[optPBE-vdW] Ag₂KO₄Rb (Amm2): electron effective mass = 1.27 mₑ
[MS-PBEl] Br₂Cl₂CuRb₂ (P2₁/c), gallium substituting for copper, 1-in-4 replacement (remark: doubtful: the cells may be in different spin or electronic states, so their differences needn't come from the stated change): M_tot per cell = 2 μB, largest atomic spin magnetic moment = 0.426 μB
[vdW-DF-C09] AsAuPd₅ (P4/mmm): density of states N(E) averaged over approximately EF ± 0.4 eV = 0.537 states/eV per atom
[DFT-PBEsol] InScZr (P6₃/mmc), lead substituting for indium, 1-in-12 replacement (remark: doubtful: the cells may differ in a second way, such as a distortion that only some of them made, so their differences needn't come from the stated change): density of states N(E) averaged over approximately EF ± 0.4 eV = 1.191 states/eV per atom
[rVV10] FeRhSe₂ (P4̄m2): density of states N(E) averaged over approximately EF ± 0.2 eV = 0.505 states/eV per atom, ⟨vF⟩ = 3.616 10⁵ m/s
[rVV10] Nb₂RuTa₂ (C2/m): calculated band gap Eg = 0.00 eV
[SOGGA] Hg6Zn3Cd3Se4Te8 (C2) (remark: doubtful: it includes the strain energy of another functional's geometry): ΔHf = -0.27 eV atom⁻¹
[DFT-PBEsol] InAl2C (P63/mmc), (10-10) surface, 10.8 Å film: electron work function = 3.83 eV
[DFT-PBEsol] GeLa₄P₂ (Cmcm), (110) face, 8.1 Å thick: density of states N(E) averaged over approximately EF ± 0.2 eV = 0.779 states/eV per atom
[optB88-vdW] Fe₆GaGe (P6̄m2): density of states N(E) averaged over approximately EF ± 0.4 eV = 0.827 states/eV per atom, spin polarization near the Fermi level = -8.24 %, largest atomic spin magnetic moment = 2.095 μB
[MACE-MPA-0 (machine-learned potential)] C₃Ge₂ (Cm): mean atomic volume = 11.1 Å3/atom
[DFT-r2SCAN] Ag2Hg4InGaSe8 (Pm): excess enthalpy over a mechanical mixture of Ama2 AgHg₂InSe₄ and Ama2 AgHg₂GaSe₄ = 2.567 meV/atom
[DFT-PBEsol] CoFe₃Ni₁₂ (Amm2): mean atomic volume = 10.6 Å3/atom
[BEEF-vdW] Ag₃Pt₅ (Cmmm), neutral silver vacancy defect (next to 4 Ag and 8 Pt), supercell size: 32 atoms, chemical potential limit: Pt-rich (remark: doubtful: it includes the strain energy of another functional's geometry): E_f = 0.67 eV
[HISS] Cu₂MgZn₄ (R3̄m), (101̄1) face, 10.8 Å thick (remark: doubtful: the cells may differ in a second way, such as a distortion that only some of them made, so their differences needn't come from the stated change): electron work function = 4.24 eV
[DFT-HSE06] RuSn₂ (I4/mcm): density of states N(E) averaged over approximately EF ± 0.4 eV = 0.460 states/eV per atom, Hill-averaged shear modulus GH = 74.78 GPa, E_VRH = 190.7 GPa, stiffness matrix element C11 = 243.4 GPa, stiffness matrix element C12 = 102.0 GPa, stiffness matrix element C13 = 86.21 GPa
[DFT-PBEsol] CoNi3Al3 (Imm2), (100) surface, 6.6 Å film: surface energy = 2.08 J/m²
[vdW-DF-cx] Al₂HfPd₈ (Immm) (remark: doubtful: it includes the strain energy of another functional's geometry): ΔHf = -0.72 eV atom⁻¹
[AM05] AuCTi₃ (Pm3̄m), silicon substituting for carbon, 1-in-8 replacement: density of states N(E) averaged over approximately EF ± 0.4 eV = 0.828 states/eV per atom
[DFT (LDA)] Ca₃Ge₄Mg₄ (C2/m), neutral calcium vacancy defect (13-fold site), supercell size: 33 atoms: density of states N(E) averaged over approximately EF ± 0.4 eV = 0.223 states/eV per atom
[DFT-PBEsol] K3ScF6 (C2/m): electron effective mass = 0.59 mₑ
[DFT-HSE06] CCaNNi, (100) surface slab, thickness ≈ 9 Å, indices referred to the ordered cell, Pb substituted for the outermost Ca: calculated band gap Eg = 0.00 eV
[DFT-HSE06] CuIn₄Pd₅ (P4/mmm), (110) face, 6.8 Å thick: calculated band gap Eg = 0.00 eV
[DFT-HSE06] Ag₃InLa₃ (P1̄), gold substituting for silver (next to 1 Ag, 1 In and 7 La), 1-in-12 replacement: substitutional energy = -1.07 eV
[vdW-DF2] CdF₆Ni (R3̄), silver substituting for cadmium, 1-in-4 replacement: reflectance R at λ = 589 nm = 21.11 %, n at 589 nm = 2.195, extinction coefficient at 589 nm = 0.960, n at 193 nm = 1.172, extinction coefficient at 193 nm = 0.447
[DFT (LDA)] AsGa₂In₃Sb₄ (C2), cadmium substituting for gallium (site 2 of 2), 1-in-6 replacement: calculated gap between the highest occupied and lowest unoccupied levels = 0.000 eV
[DFT-r2SCAN] Ga₂Pt₂SnY₂ (P1): mean atomic volume = 20.1 Å3/atom
[PET-OMat-S (machine-learned potential)] Mn₄MoTi (F4̄3m), neutral titanium vacancy defect, vs. pure elements, 24 atoms/cell: E_f = 3.52 eV
[DFT-r2SCAN] SeTe₃Zr₂ (Pm), 2D form, 1 ML: electron work function = 4.94 eV
[MACE-MPA-0 (machine-learned potential)] Bi₃Mn₂ (R3̄c): Hill-averaged shear modulus GH = 21.72 GPa, E_VRH = 57.02 GPa, stiffness matrix element C11 = 68.77 GPa, stiffness matrix element C12 = 31.41 GPa, stiffness matrix element C13 = 45.21 GPa, stiffness matrix element C33 = 85.54 GPa
[DFT-PBEsol] AlGdNi (P6̄2m): density of states N(E) averaged over approximately EF ± 0.4 eV = 0.738 states/eV per atom, spin polarization near the Fermi level = -1.17 %, largest atomic spin magnetic moment = 6.817 μB
[rev-vdW-DF2] NbNi₅ (F4̄3m): density of states N(E) averaged over approximately EF ± 0.4 eV = 0.986 states/eV per atom